Relaxed structures from a DFT study of Y on Cd's site in Mg3CdTe4 (P-43m)

They can include metastable forms and reference structures, such as a clean host or a free molecule. Learned potentials proposed many of the starting structures, and made any amorphous part.

A periodic cell (Cd5Mg18Te24Y, charge +1), relaxed in r2SCAN+rVV10:
48
Lattice="6.4584 -6.4584 6.4584 6.4584 -6.4584 -6.4584 6.4584 12.9167 0" pbc="T T T"
Y 6.455 -6.45 -6.455
Te 8.157 -4.756 -4.765
Te 11.295 -1.622 -4.806
Te 8.078 1.623 -4.802
Te 11.217 4.758 -4.772
Mg 9.742 -6.47 -3.178
Mg 6.443 -3.168 -3.179
Mg 9.688 0 -3.226
Mg 12.93 3.175 -3.182
Mg 9.634 6.469 -3.182
Te 4.84 -4.838 -1.651
Te 11.294 -4.806 -1.614
Te 8.109 -1.621 -1.615
Te 14.546 -1.632 -1.631
Te 4.821 1.631 -1.632
Te 11.268 1.623 -1.616
Te 8.08 4.806 -1.619
Te 14.535 4.837 -1.65
Cd 6.458 -6.458 0.009
Cd 12.928 -6.449 -0.005
Mg 3.279 -3.273 0.015
Mg 16.084 -3.285 -0.028
Mg 9.692 -3.223 0.013
Cd 6.477 0.023 -0.001
Cd 12.896 -0.019 0.002
Mg 9.681 3.224 0.01
Mg 3.285 3.284 -0.027
Mg 16.095 3.272 0.017
Cd 6.448 6.449 -0.007
Te 11.292 -8.1 1.615
Te 8.088 -4.824 1.633
Te 4.815 -1.612 1.615
Te 11.28 -1.639 1.647
Te 8.092 1.642 1.646
Te 14.554 1.616 1.619
Te 11.281 4.826 1.631
Te 8.078 8.104 1.612
Mg 9.729 -6.432 3.183
Mg 6.488 -3.171 3.18
Mg 12.907 -3.229 3.232
Mg 9.684 -0.001 3.221
Mg 6.461 3.229 3.231
Mg 12.876 3.172 3.181
Mg 9.633 6.428 3.18
Te 4.763 -4.762 4.751
Te 8.096 -1.63 4.826
Te 11.273 1.626 4.827
Te 14.6 4.762 4.757

A periodic cell (Cd5Mg18Te24Y, charge -1), relaxed in r2SCAN+rVV10:
48
Lattice="6.4584 -6.4584 6.4584 6.4584 -6.4584 -6.4584 6.4584 12.9167 0" pbc="T T T"
Te 8 -4.923 -4.952
Te 11.226 -1.696 -4.836
Te 11.227 4.768 -4.552
Mg 9.645 -6.478 -3.302
Mg 6.465 -3.244 -3.309
Mg 9.628 0.037 -3.348
Mg 12.841 -3.275 -3.234
Mg 12.99 3.057 -3.192
Mg 9.537 6.551 -3.191
Te 11.222 -4.893 -1.658
Te 4.83 -4.798 -1.682
Te 1.884 -1.714 -1.652
Te 8.087 -1.642 -1.709
Te 11.246 1.542 -1.65
Te 4.866 1.659 -1.678
Te 8.019 4.803 -1.658
Te 14.552 4.807 -1.678
Te 11.165 -11.036 -1.642
Te 14.32 -1.634 -1.598
Mg 16.58 -2.8 -0.465
Mg 9.658 -3.247 -0.051
Cd 6.479 -0.003 -0.053
Mg 9.637 3.181 -0.111
Cd 12.912 6.455 -0.105
Cd 13.01 -6.355 0.017
Mg 3.206 3.186 -0.035
Cd 12.901 0.091 0.138
Mg 15.999 3.29 0.141
Cd 6.539 6.417 0.138
Mg 9.713 9.528 0.118
Te 11.247 4.799 1.417
Te 14.706 -4.672 1.464
Te 11.333 -8.043 1.582
Te 8.058 -4.848 1.619
Te 11.235 -1.688 1.608
Te 4.835 -1.622 1.584
Te 8.084 1.624 1.631
Te 14.368 1.803 1.807
Te 8.244 7.898 1.8
Mg 12.974 -3.272 3.107
Mg 9.765 -6.425 3.179
Mg 6.465 -3.175 3.188
Mg 9.674 -0.055 3.209
Mg 12.444 3.657 3.666
Mg 10.093 5.984 3.663
Te 8.075 -1.645 4.821
Te 11.309 1.411 4.857
Y 12.611 6.164 6.176

A periodic cell (Cd5Mg18Te24Y, charge -3), relaxed in r2SCAN+rVV10:
48
Lattice="6.4584 -6.4584 6.4584 6.4584 -6.4584 -6.4584 6.4584 12.9167 0" pbc="T T T"
Te 11.393 4.86 -4.882
Te 8.155 1.75 -4.765
Te 8.463 -4.852 -4.46
Mg 6.03 -3.552 -3.818
Mg 9.856 6.62 -3.365
Mg 9.678 -0.085 -3.28
Mg 6.499 3.337 -3.203
Mg 13.009 3.278 -3.208
Mg 9.909 -6.706 -3.044
Te 7.966 -1.698 -1.834
Te 14.48 -1.67 -1.674
Te 11.285 1.617 -1.718
Te 8.187 4.959 -1.708
Te 4.847 -4.804 -1.558
Te 11.351 -4.79 -1.573
Te 5.025 1.749 -1.528
Te 14.733 4.594 -1.484
Te 8.052 11.246 -1.438
Mg 2.709 2.842 -0.429
Cd 6.598 -6.529 -0.161
Mg 9.609 -3.146 -0.154
Mg 9.695 3.244 -0.103
Y 12.96 -12.274 0.002
Mg 16.172 -3.172 -0.007
Cd 6.502 -0.146 -0.01
Cd 12.875 0.016 -0.004
Cd 6.367 6.382 -0.027
Mg 3.344 -3.196 0.135
Cd 12.765 -6.365 0.303
Mg 10.377 -10.048 0.512
Te 8.084 -4.762 1.463
Te 4.682 4.735 1.477
Te 11.34 4.778 1.547
Te 8.004 8.068 1.548
Te 11.206 -1.616 1.634
Te 14.503 1.648 1.62
Te 8.099 1.687 1.555
Te 5.07 -1.775 1.78
Te 10.994 -7.686 1.981
Mg 9.56 6.315 3.022
Mg 6.354 3.236 3.115
Mg 9.653 0.111 3.22
Mg 12.986 3.287 3.26
Mg 9.262 -5.936 3.726
Mg 6.948 -3.622 3.743
Te 10.985 8.097 4.481
Te 11.292 1.697 4.796
Te 8.017 -1.292 4.929

A periodic cell (Cd5Mg18Te24Y, charge -3, net moment 2 μB), relaxed in r2SCAN+rVV10:
48
Lattice="6.4584 -6.4584 6.4584 6.4584 -6.4584 -6.4584 6.4584 12.9167 0" pbc="T T T"
Te 11.417 4.894 -4.869
Te 8.167 1.752 -4.77
Te 8.45 -4.886 -4.422
Mg 6.253 -3.354 -3.641
Mg 9.692 -0.06 -3.275
Mg 9.797 6.499 -3.294
Mg 13.015 3.266 -3.234
Mg 9.916 -6.736 -3.032
Te 7.986 -1.669 -1.789
Te 14.475 -1.709 -1.665
Te 11.307 1.621 -1.709
Te 8.121 4.925 -1.674
Te 4.859 -4.809 -1.638
Te 11.358 -4.818 -1.568
Te 4.974 1.748 -1.527
Te 14.71 4.598 -1.46
Te 8.054 11.193 -1.452
Mg 2.589 2.838 -0.411
Y 12.999 -12.234 -0.056
Cd 6.592 -6.473 -0.146
Mg 9.628 -3.18 -0.136
Mg 9.705 3.25 -0.109
Mg 16.212 -3.155 0.013
Cd 6.439 -0.124 0.006
Cd 12.925 0.024 -0.013
Cd 6.31 6.389 -0.008
Mg 3.344 -3.237 0.1
Cd 12.85 -6.41 0.246
Mg 10.228 -9.885 0.327
Te 8.089 -4.76 1.502
Te 8.085 1.704 1.524
Te 4.653 4.723 1.497
Te 11.356 4.785 1.535
Te 8.015 8.036 1.541
Te 11.232 -1.6 1.601
Te 14.576 1.622 1.626
Te 5.052 -1.814 1.771
Te 11.063 -7.751 1.923
Mg 9.538 6.269 3.032
Mg 6.341 3.223 3.117
Mg 12.923 -3.155 3.24
Mg 9.688 0.157 3.161
Mg 13.012 3.267 3.228
Mg 9.152 -5.909 3.83
Mg 6.92 -3.616 3.837
Te 10.94 8.079 4.479
Te 11.3 1.716 4.779
Te 8.086 -1.261 4.855

A periodic cell (Cd5Mg18Te24Y, charge -2, net moment 1 μB), relaxed in r2SCAN+rVV10:
48
Lattice="6.4584 -6.4584 6.4584 6.4584 -6.4584 -6.4584 6.4584 12.9167 0" pbc="T T T"
Te 11.396 4.888 -4.862
Te 8.169 1.746 -4.786
Te 8.377 -4.826 -4.462
Mg 6.266 -3.273 -3.495
Mg 9.701 -0.061 -3.298
Mg 9.755 6.481 -3.268
Mg 12.998 3.251 -3.224
Mg 9.9 -6.674 -3.074
Te 8.01 -1.645 -1.762
Te 14.502 -1.672 -1.672
Te 11.299 1.615 -1.705
Te 4.832 -4.819 -1.633
Te 11.359 -4.799 -1.599
Te 5.009 1.685 -1.56
Te 8.127 4.89 -1.649
Te 14.691 4.648 -1.505
Te 8.056 11.202 -1.461
Mg 2.737 2.836 -0.427
Y 12.992 -12.332 -0.061
Cd 6.546 -6.492 -0.139
Mg 9.661 -3.164 -0.138
Mg 9.704 3.218 -0.073
Mg 16.2 -3.162 -0.01
Cd 12.917 0.018 -0.016
Cd 6.331 6.38 0.002
Mg 3.345 -3.237 0.112
Cd 6.467 -0.128 0.054
Cd 12.829 -6.369 0.234
Mg 10.071 -9.798 0.287
Te 8.111 -4.784 1.455
Te 4.662 4.705 1.483
Te 8.017 8.053 1.545
Te 11.242 -1.609 1.618
Te 14.562 1.618 1.637
Te 8.098 1.675 1.576
Te 11.343 4.792 1.557
Te 5.038 -1.808 1.782
Te 11.069 -7.766 1.901
Mg 9.566 6.326 3.045
Mg 6.372 3.251 3.118
Mg 12.939 -3.161 3.233
Mg 9.678 0.095 3.209
Mg 12.982 3.252 3.231
Mg 6.932 -3.614 3.7
Mg 9.209 -5.941 3.752
Te 10.976 8.13 4.534
Te 11.3 1.687 4.794
Te 8.045 -1.334 4.895

A periodic cell (Cd5Mg18Te24Y, net moment 1 μB), relaxed in r2SCAN+rVV10:
48
Lattice="6.4584 -6.4584 6.4584 6.4584 -6.4584 -6.4584 6.4584 12.9167 0" pbc="T T T"
Te 7.985 -4.944 -4.971
Te 11.245 -1.674 -4.819
Te 11.192 4.736 -4.591
Mg 9.654 -6.444 -3.288
Mg 6.487 -3.256 -3.296
Mg 9.655 0.008 -3.281
Mg 12.888 -3.248 -3.228
Mg 12.968 3.111 -3.154
Mg 9.579 6.524 -3.154
Te 11.174 -11.057 -1.699
Te 8.094 -8.082 -1.667
Te 4.847 -4.807 -1.666
Te 11.239 -4.845 -1.659
Te 1.853 -1.725 -1.698
Te 8.089 -1.652 -1.681
Te 14.474 -1.634 -1.613
Te 11.251 1.575 -1.624
Te 4.85 1.66 -1.644
Te 8.046 4.805 -1.623
Mg 16.25 -3.13 -0.11
Cd 12.948 -6.416 -0.032
Mg 9.666 -3.238 -0.025
Cd 6.485 0.005 -0.04
Mg 3.209 3.192 -0.002
Mg 9.671 3.212 -0.033
Cd 12.906 6.449 -0.05
Cd 12.889 0.004 0.058
Mg 16.046 3.308 0.092
Cd 6.463 6.422 0.063
Mg 9.752 9.588 0.081
Te 11.332 -8.071 1.602
Te 8.076 -4.842 1.621
Te 14.601 -4.768 1.556
Te 11.252 -1.673 1.633
Te 4.832 -1.601 1.605
Te 8.091 1.631 1.636
Te 11.271 4.822 1.564
Te 14.455 1.697 1.702
Te 8.15 7.998 1.701
Mg 9.777 -6.411 3.173
Mg 6.503 -3.15 3.172
Mg 12.94 -3.244 3.18
Mg 9.693 -0.012 3.22
Mg 12.789 3.352 3.357
Mg 9.793 6.331 3.354
Te 8.114 -1.634 4.826
Te 11.299 1.559 4.845
Y 12.623 6.183 6.193

A periodic cell (Cd5Mg18Te24Y, net moment 1 μB), relaxed in r2SCAN+rVV10:
48
Lattice="6.4584 -6.4584 6.4584 6.4584 -6.4584 -6.4584 6.4584 12.9167 0" pbc="T T T"
Te 11.405 4.928 -4.976
Te 8.14 1.661 -4.833
Te 8.154 -4.753 -4.618
Mg 9.735 -0.006 -3.285
Mg 12.911 3.251 -3.301
Mg 9.735 6.434 -3.296
Mg 9.792 -6.52 -3.171
Mg 6.388 -3.109 -3.177
Mg 6.509 3.245 -3.243
Te 14.548 -1.684 -1.659
Te 8.142 -1.6 -1.652
Te 11.305 1.649 -1.685
Te 17.545 1.749 -1.7
Te 8.158 4.83 -1.661
Te 14.551 4.798 -1.67
Te 11.296 8.064 -1.671
Te 8.198 11.006 -1.698
Te 11.346 -4.825 -1.636
Te 4.932 1.645 -1.609
Cd 6.482 -6.47 -0.059
Mg 9.728 -3.222 -0.054
Cd 12.908 -0.026 -0.066
Mg 3.148 3.118 -0.098
Mg 16.191 -3.214 -0.01
Cd 6.517 -0.023 0.027
Mg 9.73 3.229 -0.017
Cd 6.447 6.388 -0.029
Mg 9.648 -9.569 0.107
Cd 12.896 -6.449 0.082
Mg 3.344 -3.33 0.088
Te 8.103 -4.809 1.537
Te 11.299 -1.641 1.623
Te 8.147 1.64 1.625
Te 14.559 1.579 1.584
Te 4.788 4.755 1.564
Te 11.318 4.834 1.629
Te 8.059 8.057 1.602
Te 4.914 -1.681 1.677
Te 11.184 -7.951 1.756
Mg 9.688 -0.025 3.229
Mg 12.883 3.107 3.16
Mg 6.458 3.214 3.164
Mg 9.616 6.409 3.177
Mg 6.58 -3.325 3.309
Mg 9.49 -6.26 3.449
Te 11.277 1.598 4.824
Te 8.073 -1.586 4.859
Y 6.745 -6.202 6.154

A periodic cell (Cd5Mg18Te24Y, net moment 1 μB), relaxed in r2SCAN+rVV10 with forces of up to 0.15 eV/Å left:
48
Lattice="6.4584 -6.4584 6.4584 6.4584 -6.4584 -6.4584 6.4584 12.9167 0" pbc="T T T"
Te 11.295 -1.608 -4.806
Te 8.049 1.591 -4.787
Te 8.274 -4.775 -4.739
Te 11.175 4.603 -4.711
Mg 6.34 -3.341 -3.33
Mg 9.747 6.549 -3.294
Mg 12.914 -3.228 -3.225
Mg 9.646 -0.043 -3.198
Mg 6.469 3.257 -3.214
Mg 9.734 -6.527 -3.136
Mg 12.948 3.152 -3.117
Te 8.017 -1.707 -1.682
Te 8.116 4.877 -1.665
Te 11.297 -4.818 -1.613
Te 14.534 -1.617 -1.614
Te 4.832 1.648 -1.647
Te 11.239 1.583 -1.596
Te 14.575 4.775 -1.553
Te 11.253 8.105 -1.558
Cd 12.884 -6.474 0.022
Mg 16.049 -3.325 -0.02
Mg 3.181 -3.17 -0.002
Mg 9.654 -3.228 -0.025
Cd 6.484 0.002 -0.049
Mg 9.658 3.24 -0.018
Mg 3.296 3.275 -0.02
Cd 6.429 6.449 -0.044
Cd 12.91 6.446 0.012
Cd 12.871 -0.019 0.05
Mg 16.226 3.107 0.102
Y 19.016 0.273 0.279
Te 8.102 -4.837 1.625
Te 4.822 -1.588 1.599
Te 8.076 1.637 1.624
Te 11.266 4.803 1.626
Te 8.026 8.117 1.583
Te 11.229 -8.048 1.663
Te 11.239 -1.666 1.65
Te 14.462 1.65 1.675
Mg 6.492 -3.173 3.13
Mg 9.584 6.422 3.106
Mg 9.657 -0.006 3.218
Mg 9.641 -6.451 3.284
Mg 12.9 3.283 3.289
Te 11.165 8.176 4.578
Te 8.072 -1.641 4.839
Te 11.241 1.63 4.806
Te 7.967 -7.964 4.944

A periodic cell (Cd5Mg18Te24Y, charge -1), relaxed in r2SCAN+rVV10:
48
Lattice="6.4584 -6.4584 6.4584 6.4584 -6.4584 -6.4584 6.4584 12.9167 0" pbc="T T T"
Te 11.334 4.93 -4.962
Te 8.135 -4.804 -4.568
Mg 9.719 -0.041 -3.368
Mg 12.868 3.244 -3.324
Mg 9.686 6.479 -3.31
Mg 9.826 -6.575 -3.205
Mg 6.376 -3.098 -3.207
Te 11.327 -4.815 -1.669
Te 14.463 -1.669 -1.706
Te 8.1 -1.558 -1.677
Te 11.249 1.644 -1.722
Te 17.457 1.692 -1.686
Te 14.52 4.784 -1.7
Te 8.101 4.889 -1.683
Te 11.25 8.098 -1.686
Te 8.189 11.026 -1.683
Te 5.016 1.61 -1.625
Mg 2.723 2.735 -0.523
Mg 9.703 -3.193 -0.127
Cd 12.86 -0.003 -0.077
Mg 9.661 3.242 -0.076
Cd 12.889 6.438 -0.122
Mg 16.13 -3.174 -0.049
Cd 6.312 6.346 -0.002
Mg 9.634 -9.558 0.085
Cd 12.843 -6.431 0.096
Mg 3.341 -3.294 0.127
Cd 6.436 -0.117 0.112
Te 8.098 -4.821 1.403
Te 4.622 4.662 1.442
Te 14.574 -4.763 1.605
Te 11.248 -1.622 1.61
Te 14.501 1.616 1.565
Te 8.089 1.679 1.579
Te 11.261 4.842 1.592
Te 7.989 8.047 1.553
Te 11.137 -7.937 1.755
Te 4.983 -1.824 1.787
Mg 6.353 3.264 3.083
Mg 9.553 6.425 3.147
Mg 12.943 -3.189 3.197
Mg 9.666 0.07 3.183
Mg 12.863 3.173 3.158
Mg 9.363 -6.102 3.53
Mg 6.954 -3.731 3.698
Te 8.056 -1.427 4.817
Te 11.259 1.655 4.806
Y 6.732 -6.188 6.152

A periodic cell (Cd5Mg18Te24Y, net moment 1 μB), relaxed in r2SCAN+rVV10:
48
Lattice="6.4584 -6.4584 6.4584 6.4584 -6.4584 -6.4584 6.4584 12.9167 0" pbc="T T T"
Te 11.307 -1.589 -4.79
Te 8.051 1.595 -4.816
Te 11.106 4.772 -4.762
Te 8.182 -4.558 -4.718
Mg 9.567 -6.556 -3.329
Mg 13.018 3.346 -3.328
Mg 12.876 -3.269 -3.22
Mg 9.706 0.041 -3.2
Mg 9.623 6.508 -3.159
Mg 6.376 -3.149 -3.124
Te 11.22 -4.891 -1.688
Te 11.335 1.707 -1.692
Te 14.51 -1.657 -1.647
Te 8.111 -1.598 -1.617
Te 4.816 1.622 -1.621
Te 8.065 4.809 -1.623
Te 14.549 4.819 -1.556
Te 11.22 8.137 -1.567
Cd 12.901 -6.456 -0.052
Mg 16.05 -3.283 -0.021
Mg 9.697 -3.248 -0.036
Cd 6.493 0.019 0.023
Cd 12.857 -0.012 -0.049
Mg 9.703 3.223 -0.03
Mg 16.154 3.162 -0.004
Mg 3.31 3.351 -0.042
Cd 6.469 6.466 0.006
Cd 12.884 6.478 0.008
Mg 3.127 -3.11 0.093
Y 0.317 -0.227 0.246
Te 11.298 -8.113 1.581
Te 8.075 -4.793 1.614
Te 11.27 -1.654 1.62
Te 14.52 1.587 1.602
Te 8.11 1.666 1.637
Te 11.241 4.842 1.627
Te 4.878 -1.637 1.651
Te 8.118 8.057 1.654
Mg 9.752 -6.404 3.105
Mg 12.844 3.169 3.132
Mg 12.904 -3.235 3.226
Mg 9.689 0.005 3.2
Mg 6.446 -3.262 3.268
Mg 9.692 6.45 3.282
Te 8.178 -8.175 4.582
Te 8.099 -1.621 4.793
Te 11.272 1.63 4.833
Te 11.375 7.979 4.923

A periodic cell (Cd11Mg36Te48Y, charge +1), relaxed in r2SCAN+rVV10:
96
Lattice="6.4584 12.9167 6.4584 6.4584 6.4584 -12.9167 -6.4584 12.9167 -6.4584" pbc="T T T"
Mg 0.027 16.084 -16.087
Te 1.628 17.746 -14.548
Mg 3.168 9.746 -12.897
Cd 0.007 12.925 -12.915
Mg 3.235 16.143 -12.912
Cd 0.005 19.381 -12.898
Mg 3.23 22.604 -12.906
Te 4.828 11.284 -11.293
Te 1.637 14.551 -11.284
Te -1.635 17.74 -11.285
Te 4.822 17.742 -11.284
Te 1.638 21.012 -11.278
Te 4.82 24.2 -11.284
Mg -3.169 12.943 -9.753
Mg 0.009 9.691 -9.693
Mg 3.226 12.921 -9.686
Mg 6.448 16.138 -9.698
Mg 0.008 16.154 -9.696
Mg 3.226 19.371 -9.692
Mg 6.443 22.602 -9.697
Mg 3.222 25.818 -9.689
Mg 3.169 6.483 -9.631
Mg 6.432 9.751 -9.627
Te 4.828 8.087 -8.093
Te 1.638 11.279 -8.101
Te 8.108 11.302 -8.074
Te -1.628 14.546 -8.095
Te 4.82 14.553 -8.099
Te 1.637 17.737 -8.097
Te 8.083 17.743 -8.094
Te 4.82 21.006 -8.105
Te 1.632 24.192 -8.099
Te 8.074 24.212 -8.117
Te 4.803 27.45 -8.082
Mg 3.232 3.233 -6.456
Cd 0.007 6.469 -6.459
Mg 3.227 9.694 -6.456
Cd 0.025 12.922 -6.46
Cd 6.439 12.919 -6.458
Mg 3.228 16.145 -6.464
Mg 9.62 16.082 -6.49
Mg -3.162 16.211 -6.491
Cd 0.007 19.378 -6.482
Cd 6.434 19.374 -6.466
Mg 3.23 22.598 -6.479
Mg -3.167 9.629 -6.438
Te 1.638 8.094 -4.827
Te -1.627 11.287 -4.836
Te 4.824 11.278 -4.827
Te 8.076 14.535 -4.808
Te -4.755 14.622 -4.762
Te 1.642 14.555 -4.824
Te 4.824 17.736 -4.831
Te 11.215 17.671 -4.763
Te -1.611 17.761 -4.813
Te 1.654 20.994 -4.844
Te 8.091 20.999 -4.837
Te 4.837 24.182 -4.848
Mg 0.028 3.29 -3.299
Mg -0.028 22.542 -3.3
Mg -3.227 6.464 -3.232
Mg 3.237 6.465 -3.237
Mg 0.008 9.684 -3.23
Mg 6.456 9.686 -3.235
Mg -3.165 12.889 -3.171
Mg 3.229 12.912 -3.237
Mg 0.014 16.146 -3.232
Mg 6.441 16.14 -3.234
Mg 3.232 19.36 -3.24
Te 4.838 20.995 -1.662
Te 1.698 24.132 -1.706
Te 1.629 4.829 -1.635
Te -1.641 8.1 -1.646
Te 4.824 8.096 -1.641
Te 1.635 11.284 -1.642
Te 4.816 14.549 -1.643
Te -1.62 14.571 -1.624
Te 1.637 17.743 -1.641
Te 8.073 17.723 -1.626
Te -1.63 21.009 -1.634
Cd -0.001 6.481 -0.005
Mg 3.222 9.681 -0.015
Cd -0.001 12.905 -0.005
Cd 6.456 12.914 -0.031
Mg 3.225 16.144 -0.019
Cd -0.002 19.354 -0.005
Te 1.639 8.096 1.635
Te 4.828 11.285 1.62
Te 8.086 14.542 1.622
Te 1.62 14.569 1.616
Te 4.806 17.756 1.609
Te 1.629 21.008 1.623
Mg 3.226 6.461 3.222
Mg 3.166 12.885 3.161
Te 4.758 14.618 4.75
Y 6.459 12.914 6.453

A periodic cell (Cd11Mg36Te48Y, net moment 1 μB), relaxed in r2SCAN+rVV10:
96
Lattice="6.4584 12.9167 6.4584 6.4584 6.4584 -12.9167 -6.4584 12.9167 -6.4584" pbc="T T T"
Te 1.535 20.904 -17.834
Mg 3.203 19.389 -16.155
Mg 3.239 12.898 -16.108
Mg 3.221 25.802 -16.136
Mg 0.043 16.062 -16.033
Te 4.824 14.554 -14.53
Te 1.648 17.744 -14.529
Te 4.815 20.993 -14.539
Te 4.824 27.398 -14.525
Cd -0.004 12.926 -12.884
Cd 6.464 12.926 -12.891
Mg -3.222 16.156 -12.899
Mg 3.241 16.156 -12.889
Cd 0.002 19.38 -12.906
Cd 6.479 19.394 -12.876
Mg 3.23 22.593 -12.911
Cd 6.456 25.775 -12.899
Mg 3.143 9.79 -12.825
Te 1.639 14.562 -11.257
Te 8.103 14.56 -11.255
Te -1.628 17.748 -11.269
Te 4.82 17.753 -11.261
Te 1.631 21.012 -11.267
Te 4.828 24.159 -11.26
Te 8.085 27.441 -11.258
Te 4.832 11.304 -11.235
Te 8.141 20.944 -11.209
Mg 6.474 9.651 -9.704
Mg -3.148 12.962 -9.723
Mg 6.439 16.146 -9.673
Mg 0.02 16.18 -9.661
Mg 3.222 19.38 -9.664
Mg 6.467 22.556 -9.676
Mg 3.223 25.839 -9.718
Mg 3.146 6.509 -9.572
Mg -0.027 9.703 -9.644
Mg 3.228 12.935 -9.643
Mg 9.786 19.274 -9.563
Te 4.825 8.115 -8.067
Te 8.085 11.249 -8.096
Te 1.628 11.287 -8.067
Te -1.613 14.576 -8.076
Te 4.821 14.562 -8.06
Te 8.027 17.752 -8.051
Te 4.781 21.031 -8.062
Te 11.19 21.239 -8.128
Te 1.649 24.214 -8.101
Te 8.052 24.218 -8.083
Te 4.795 27.433 -8.053
Te 1.63 17.774 -8.046
Y 12.629 19.093 -6.71
Mg 9.786 16.239 -6.53
Cd 0.004 6.462 -6.428
Mg -3.141 9.606 -6.373
Mg 3.245 9.717 -6.426
Cd 0.001 12.926 -6.43
Cd 6.501 12.939 -6.447
Mg -3.252 16.12 -6.436
Mg 3.224 16.16 -6.435
Cd 0 19.408 -6.396
Cd 6.395 19.385 -6.434
Mg 3.172 22.598 -6.416
Te 8.147 14.595 -4.868
Te 1.645 8.104 -4.806
Te -1.62 11.286 -4.784
Te 4.852 11.311 -4.812
Te 1.639 14.554 -4.799
Te -1.65 17.714 -4.817
Te 4.788 17.757 -4.783
Te 8.064 21.013 -4.791
Te 4.831 24.187 -4.829
Te 1.559 21.066 -4.738
Te 11.199 17.662 -4.571
Mg 0.038 3.312 -3.265
Mg 6.473 16.139 -3.26
Mg 3.249 6.474 -3.213
Mg 0.016 9.692 -3.194
Mg 6.462 9.7 -3.215
Mg 3.243 12.919 -3.212
Mg -0.015 16.136 -3.209
Mg 3.171 19.389 -3.211
Mg -0.107 22.717 -3.095
Te 1.857 24.12 -1.669
Te 1.654 4.844 -1.611
Te 4.836 8.101 -1.622
Te 1.639 11.296 -1.617
Te 4.837 14.571 -1.646
Te 1.637 17.7 -1.609
Te 8.057 17.721 -1.592
Te 4.832 20.973 -1.624
Mg 3.228 9.687 -0.001
Cd 6.469 12.932 -0.03
Mg 3.218 16.096 0.034
Te 4.838 11.3 1.588
Te 8.091 14.553 1.65
Te 4.806 17.753 1.627

A periodic cell (Cd5Mg18Te24Y, net moment 1 μB), relaxed in r2SCAN+rVV10:
48
Lattice="6.4584 -6.4584 6.4584 6.4584 -6.4584 -6.4584 6.4584 12.9167 0" pbc="T T T"
Te 11.291 -1.621 -4.812
Te 8.082 1.618 -4.808
Te 8.207 -4.72 -4.706
Te 11.215 4.762 -4.749
Mg 9.735 -6.478 -3.17
Mg 6.445 -3.188 -3.181
Mg 12.915 -3.23 -3.226
Mg 9.691 0.002 -3.223
Mg 6.455 3.229 -3.227
Mg 12.901 3.195 -3.207
Mg 9.64 6.443 -3.213
Te 11.306 -4.819 -1.603
Te 14.555 -1.651 -1.636
Te 8.096 -1.609 -1.613
Te 4.809 1.637 -1.647
Te 11.281 1.609 -1.607
Te 8.068 4.814 -1.615
Te 14.537 4.821 -1.636
Te 11.288 8.065 -1.645
Cd 12.938 -6.466 0.001
Mg 9.685 -3.223 0.001
Mg 16.118 -3.247 0.012
Y 0.084 -0.008 0
Cd 6.463 0.034 -0.005
Cd 12.908 -0.041 -0.003
Mg 9.687 3.227 -0.003
Mg 16.119 3.215 -0.02
Mg 3.262 3.274 -0.016
Cd 12.916 6.448 0.001
Cd 6.44 6.462 -0.01
Mg 9.715 9.648 0.001
Te 11.3 -8.122 1.593
Te 8.086 -4.817 1.619
Te 4.816 -1.605 1.6
Te 11.272 -1.645 1.648
Te 8.092 1.644 1.64
Te 14.546 1.602 1.604
Te 11.266 4.832 1.63
Te 8.066 8.101 1.608
Mg 9.732 -6.447 3.154
Mg 6.447 -3.196 3.189
Mg 9.683 0.004 3.224
Mg 12.889 3.177 3.167
Mg 9.635 6.463 3.203
Te 14.657 4.717 4.684
Te 11.226 8.142 4.73
Te 8.093 -1.634 4.811
Te 11.264 1.639 4.822

A periodic cell (Cd5Mg18Te24Y, charge +1), relaxed in HSE06:
48
Lattice="6.4584 -6.4584 6.4584 6.4584 -6.4584 -6.4584 6.4584 12.9167 0" pbc="T T T"
Y 6.455 -6.45 -6.455
Te 8.157 -4.756 -4.765
Te 11.295 -1.622 -4.806
Te 8.078 1.623 -4.802
Te 11.217 4.758 -4.772
Mg 9.742 -6.47 -3.178
Mg 6.443 -3.168 -3.179
Mg 9.688 0 -3.226
Mg 12.93 3.175 -3.182
Mg 9.634 6.469 -3.182
Te 4.84 -4.838 -1.651
Te 11.294 -4.806 -1.614
Te 8.109 -1.621 -1.615
Te 14.546 -1.632 -1.631
Te 4.821 1.631 -1.632
Te 11.268 1.623 -1.616
Te 8.08 4.806 -1.619
Te 14.535 4.837 -1.65
Cd 6.458 -6.458 0.009
Cd 12.928 -6.449 -0.005
Mg 3.279 -3.273 0.015
Mg 16.084 -3.285 -0.028
Mg 9.692 -3.223 0.013
Cd 6.477 0.023 -0.001
Cd 12.896 -0.019 0.002
Mg 9.681 3.224 0.01
Mg 3.285 3.284 -0.027
Mg 16.095 3.272 0.017
Cd 6.448 6.449 -0.007
Te 11.292 -8.1 1.615
Te 8.088 -4.824 1.633
Te 4.815 -1.612 1.615
Te 11.28 -1.639 1.647
Te 8.092 1.642 1.646
Te 14.554 1.616 1.619
Te 11.281 4.826 1.631
Te 8.078 8.104 1.612
Mg 9.729 -6.432 3.183
Mg 6.488 -3.171 3.18
Mg 12.907 -3.229 3.232
Mg 9.684 -0.001 3.221
Mg 6.461 3.229 3.231
Mg 12.876 3.172 3.181
Mg 9.633 6.428 3.18
Te 4.763 -4.762 4.751
Te 8.096 -1.63 4.826
Te 11.273 1.626 4.827
Te 14.6 4.762 4.757
